First-principles data

We ran SevenNet-0 (machine-learned potential) on Cs$_2$GeCl$_2$Br$_2$ (space group I4/mmm) and found that its shear modulus (VRH average) is 3.96 GPa, its VRH-averaged elastic modulus E is 10.91 GPa, its elastic stiffness c11 is 34.28 GPa, its elastic stiffness c12 is 10.25 GPa, its elastic stiffness c13 is 6.39 GPa and its elastic stiffness c33 is 22.63 GPa.

We ran GGA-PBEsol on ordered Ge$_{0.25}$Sn$_{0.75}$O$_2$ (space group Pmmm) and found that its shear modulus (VRH average) is 92.11 GPa, its VRH-averaged elastic modulus E is 239.2 GPa, its Poisson's ratio (Voigt–Reuss–Hill average) is 0.299, its longitudinal sound speed in the polycrystalline material is 6.935 km s⁻¹, its polycrystalline transverse sound velocity is 3.716 km s⁻¹ and its Debye temperature Θ$_D$ from the average sound velocity is 546.6 K.

We ran PET-OMat-S (machine-learned potential) on PtPdPb (space group C2/m) and found that its shear modulus (VRH average) is 25.52 GPa, its VRH-averaged elastic modulus E is 71.13 GPa, its Poisson's ratio (Voigt–Reuss–Hill average) is 0.394, its longitudinal sound speed in the polycrystalline material is 3.119 km s⁻¹, its polycrystalline transverse sound velocity is 1.306 km s⁻¹ and its Debye temperature Θ$_D$ from the average sound velocity is 165.3 K.

When Ru$_3$As$_7$P$_5$ (space group P1) is calculated with SevenNet-l3i5 (machine-learned potential), the shear modulus (VRH average) is 41.03 GPa, the VRH-averaged elastic modulus E is 110.7 GPa, the Γ-point frequency of the computational cell's topmost phonon branch is 363.1 1/cm, the mixing enthalpy with respect to P$\bar{1}$ RuP$_4$ and P$\bar{1}$ RuAs$_4$ is 37.11 meV/atom, the Poisson's ratio (Voigt–Reuss–Hill average) is 0.349 and the longitudinal sound speed in the polycrystalline material is 5.390 km s⁻¹.

We ran r²SCAN on calcite LuBO$_3$ (space group R$\bar{3}$c) and found that its shear modulus (VRH average) is 70.52 GPa, its VRH-averaged elastic modulus E is 184.6 GPa, its elastic stiffness c11 is 300.8 GPa, its elastic stiffness c12 is 126.8 GPa, its elastic stiffness c13 is 113.4 GPa and its elastic stiffness c33 is 185.1 GPa.

When Zn$_6$S$_3$Se$_2$Te (space group R3m) is calculated with Stillinger-Weber (force field), the shear modulus (VRH average) is 34.66 GPa, the VRH-averaged elastic modulus E is 92.36 GPa, the elastic stiffness c11 is 155.4 GPa, the elastic stiffness c12 is 77.05 GPa, the elastic stiffness c13 is 60.43 GPa and the elastic stiffness c33 is 127.6 GPa.

We ran PET-OMAD-S (machine-learned potential) on Ga2Te5 (space group I4/m) and found that its shear modulus (VRH average) is 22.65 GPa, its VRH-averaged elastic modulus E is 50.87 GPa, its elastic stiffness c11 is 52.63 GPa, its elastic stiffness c12 is 6.31 GPa, its elastic stiffness c13 is 5.27 GPa and its elastic stiffness c33 is 64.22 GPa.

When Pd$_2$RhIn$_3$ (space group P$\bar{3}$m1) is calculated with SevenNet-0 (machine-learned potential), the shear modulus (VRH average) is 18.70 GPa, the VRH-averaged elastic modulus E is 53.57 GPa, the elastic stiffness c11 is 167.6 GPa, the elastic stiffness c12 is 118.9 GPa, the elastic stiffness c13 is 108.1 GPa and the elastic stiffness c33 is 177.4 GPa.

We ran GGA-PBEsol on Rb$_2$KInBr$_4$ (space group P2/m) and found that its shear modulus (VRH average) is 7.04 GPa, its VRH-averaged elastic modulus E is 18.43 GPa, its Poisson's ratio (Voigt–Reuss–Hill average) is 0.308, its longitudinal sound speed in the polycrystalline material is 2.666 km s⁻¹ and its polycrystalline transverse sound velocity is 1.403 km s⁻¹.

When ordered CaMg$_{1.5}$Zn$_{0.5}$ (space group R$\bar{3}$m) is calculated with PET-OMAD-S (machine-learned potential), the shear modulus (VRH average) is 18.22 GPa, the VRH-averaged elastic modulus E is 45.73 GPa, the elastic stiffness c11 is 55.96 GPa, the elastic stiffness c12 is 19.24 GPa, the elastic stiffness c13 is 17.32 GPa and the elastic stiffness c33 is 60.51 GPa.

We ran GGA-PBEsol on K$_2$CdSiO$_4$ (space group I$\bar{4}$) and found that its shear modulus (VRH average) is 17.83 GPa, its VRH-averaged elastic modulus E is 48.29 GPa, its elastic stiffness c11 is 122.6 GPa, its elastic stiffness c12 is 32.77 GPa and its elastic stiffness c13 is 53.03 GPa.

When ordered InSbS$_{1.5}$Se$_{1.5}$ (space group R3m) is calculated with PET-OMAD-S+D3(BJ) (machine-learned potential), the shear modulus (VRH average) is 20.82 GPa, the VRH-averaged elastic modulus E is 54.55 GPa, the elastic stiffness c11 is 90.74 GPa, the elastic stiffness c12 is 43.44 GPa, the elastic stiffness c13 is 30.95 GPa and the elastic stiffness c33 is 56.60 GPa.

When ordered NaSn$_{0.5}$Ge$_{0.5}$I$_3$ (space group R3) is calculated with PET-MAD-S 1.6 (machine-learned potential), the shear modulus (VRH average) is 4.84 GPa, the VRH-averaged elastic modulus E is 11.47 GPa, the elastic stiffness c11 is 13.05 GPa, the elastic stiffness c12 is 4.02 GPa, the elastic stiffness c13 is 2.96 GPa and the elastic stiffness c33 is 9.41 GPa.

When ordered YRu$_2$GeAs$_{0.5}$P$_{0.5}$ (space group Amm2) is calculated with PET-OMAD-S (machine-learned potential), the shear modulus (VRH average) is 72.05 GPa, the VRH-averaged elastic modulus E is 185.5 GPa, the Γ-point frequency of the computational cell's topmost phonon branch is 364.9 1/cm, the mixing enthalpy with respect to I4mm YRu$_2$GeP and I4mm YRu$_2$GeAs is 1.824 meV/atom, the Poisson's ratio (Voigt–Reuss–Hill average) is 0.287 and the longitudinal sound speed in the polycrystalline material is 5.400 km s⁻¹.

When AgNiTe$_2$ (space group R$\bar{3}$m) is calculated with SevenNet-l3i5 (machine-learned potential), the shear modulus (VRH average) is 8.30 GPa, the VRH-averaged elastic modulus E is 23.90 GPa, the elastic stiffness c11 is 86.34 GPa, the elastic stiffness c12 is 53.86 GPa, the elastic stiffness c13 is 58.22 GPa and the elastic stiffness c33 is 85.14 GPa.

We ran SevenNet-l3i5 (machine-learned potential) on KCa$_2$Cd$_2$As$_3$ (space group R$\bar{3}$m) and found that its shear modulus (VRH average) is 16.48 GPa, its VRH-averaged elastic modulus E is 41.10 GPa, its elastic stiffness c11 is 67.21 GPa, its elastic stiffness c12 is 24.03 GPa, its elastic stiffness c13 is 11.95 GPa and its elastic stiffness c33 is 33.06 GPa.

We ran PET-OMat-S (machine-learned potential) on Nb$_3$Ta$_4$Mo (space group P4/mmm) and found that its shear modulus (VRH average) is 26.88 GPa, its VRH-averaged elastic modulus E is 76.94 GPa, its elastic stiffness c11 is 252.3 GPa, its elastic stiffness c12 is 158.8 GPa, its elastic stiffness c13 is 153.7 GPa and its elastic stiffness c33 is 248.7 GPa.

When AuLi$_2$Zn (space group F$\bar{4}$3m) is calculated with PET-OMat-S (machine-learned potential), the shear modulus (VRH average) is 16.58 GPa, the VRH-averaged elastic modulus E is 45.30 GPa, the elastic stiffness c11 is 95.58 GPa, the elastic stiffness c12 is 19.75 GPa, the elastic stiffness c13 is 53.60 GPa and the elastic stiffness c33 is 61.97 GPa.

When TiNiCuAl (space group P$\bar{6}$m2) is calculated with EAM (force field), the shear modulus (VRH average) is 21.73 GPa, the VRH-averaged elastic modulus E is 59.63 GPa, the elastic stiffness c11 is 112.0 GPa, the elastic stiffness c12 is 81.50 GPa, the elastic stiffness c13 is 42.71 GPa and the elastic stiffness c33 is 140.1 GPa.

When ZrAgAl (space group I4mm) is calculated with MACE-MPA-0 (machine-learned potential), the shear modulus (VRH average) is 45.94 GPa, the VRH-averaged elastic modulus E is 120.2 GPa, the elastic stiffness c11 is 148.9 GPa, the elastic stiffness c12 is 77.48 GPa, the elastic stiffness c13 is 88.00 GPa and the elastic stiffness c33 is 137.8 GPa.

We ran MACE-MPA-0 (machine-learned potential) on GdScO$_2$ (space group R$\bar{3}$m) and found that its shear modulus (VRH average) is 44.11 GPa, its VRH-averaged elastic modulus E is 114.2 GPa, its elastic stiffness c11 is 144.4 GPa, its elastic stiffness c12 is 54.42 GPa, its elastic stiffness c13 is 61.74 GPa and its elastic stiffness c33 is 197.7 GPa.

When FeRu$_2$In (space group R$\bar{3}$m) is calculated with MACE-MPA-0 (machine-learned potential), the shear modulus (VRH average) is 75.70 GPa, the VRH-averaged elastic modulus E is 200.0 GPa, the Γ-point frequency of the computational cell's topmost phonon branch is 220.2 1/cm, the Poisson's ratio (Voigt–Reuss–Hill average) is 0.321, the longitudinal sound speed in the polycrystalline material is 5.308 km s⁻¹ and the polycrystalline transverse sound velocity is 2.726 km s⁻¹.

When Cs2KCoH6 (space group Fm-3m) is calculated with GGA-PBEsol, the shear modulus (VRH average) is 13.65 GPa, the VRH-averaged elastic modulus E is 34.60 GPa, the elastic stiffness c11 is 37.84 GPa, the elastic stiffness c12 is 18.21 GPa and the elastic stiffness c44 is 17.03 GPa.

We ran PET-MAD-S 1.6 (machine-learned potential) on Ca$_2$TeH$_2$ (space group I4/mmm) and found that its shear modulus (VRH average) is 32.00 GPa, its VRH-averaged elastic modulus E is 76.69 GPa, its elastic stiffness c11 is 124.3 GPa, its elastic stiffness c12 is 2.11 GPa, its elastic stiffness c13 is 17.77 GPa and its elastic stiffness c33 is 66.67 GPa.

We ran PET-OMat-S (machine-learned potential) on ordered CsNa$_{0.5}$Li$_{0.5}$S (space group P$\bar{4}$m2) and found that its shear modulus (VRH average) is 10.19 GPa, its VRH-averaged elastic modulus E is 26.07 GPa, its elastic stiffness c11 is 35.15 GPa, its elastic stiffness c12 is 15.56 GPa, its elastic stiffness c13 is 14.23 GPa and its elastic stiffness c33 is 23.33 GPa.

When Ca2AgCuAs2 (space group P-6m2) is calculated with SevenNet-0 (machine-learned potential), the shear modulus (VRH average) is 21.97 GPa, the VRH-averaged elastic modulus E is 58.85 GPa, the elastic stiffness c11 is 118.9 GPa, the elastic stiffness c12 is 77.86 GPa, the elastic stiffness c13 is 35.97 GPa and the elastic stiffness c33 is 63.93 GPa.

When CsMg$_2$Cd$_2$As$_3$ (space group P4mm) is calculated with PET-OMat-S (machine-learned potential), the shear modulus (VRH average) is 15.08 GPa, the VRH-averaged elastic modulus E is 37.85 GPa, the elastic stiffness c11 is 68.14 GPa, the elastic stiffness c12 is 15.21 GPa, the elastic stiffness c13 is 10.83 GPa and the elastic stiffness c33 is 34.67 GPa.

We ran Stillinger-Weber (force field) on Cd3HgS3Te (space group R3m) and found that its shear modulus (VRH average) is 30.13 GPa, its VRH-averaged elastic modulus E is 76.84 GPa, its elastic stiffness c11 is 100.7 GPa, its elastic stiffness c12 is 38.37 GPa, its elastic stiffness c13 is 33.14 GPa and its elastic stiffness c33 is 101.6 GPa.

When RbSrIrH6 (space group F-43m) is calculated with DFT-LDA, the shear modulus (VRH average) is 17.50 GPa, the VRH-averaged elastic modulus E is 45.94 GPa, the elastic stiffness c11 is 68.31 GPa, the elastic stiffness c12 is 27.08 GPa and the elastic stiffness c44 is 15.69 GPa.

We ran GGA-PBEsol on Ga$_2$AlAsSeS$_2$ (space group Cm) and found that its shear modulus (VRH average) is 25.29 GPa, its VRH-averaged elastic modulus E is 63.45 GPa, its Γ-point frequency of the computational cell's topmost phonon branch is 428.2 1/cm, its mixing enthalpy with respect to Cm Ga$_2$AlAsSe$_3$ and Cm Ga$_2$AlAsS$_3$ is 10.09 meV/atom, its Poisson's ratio (Voigt–Reuss–Hill average) is 0.254 and its longitudinal sound speed in the polycrystalline material is 4.361 km s⁻¹.

When CaSn$_3$Se$_4$ (space group Pm$\bar{3}$m) is calculated with GGA-PBEsol, the shear modulus (VRH average) is 28.77 GPa, the VRH-averaged elastic modulus E is 73.73 GPa, the Γ-point frequency of the computational cell's topmost phonon branch is 178.2 1/cm, the Poisson's ratio (Voigt–Reuss–Hill average) is 0.281, the longitudinal sound speed in the polycrystalline material is 4.088 km s⁻¹ and the polycrystalline transverse sound velocity is 2.254 km s⁻¹.

When ordered RhZn$_{0.5}$Mg$_{0.5}$ (space group P4/mmm) is calculated with MACE-MPA-0 (machine-learned potential), the shear modulus (VRH average) is 67.18 GPa, the VRH-averaged elastic modulus E is 171.1 GPa, the elastic stiffness c11 is 187.9 GPa, the elastic stiffness c12 is 95.62 GPa, the elastic stiffness c13 is 93.74 GPa and the elastic stiffness c33 is 192.2 GPa.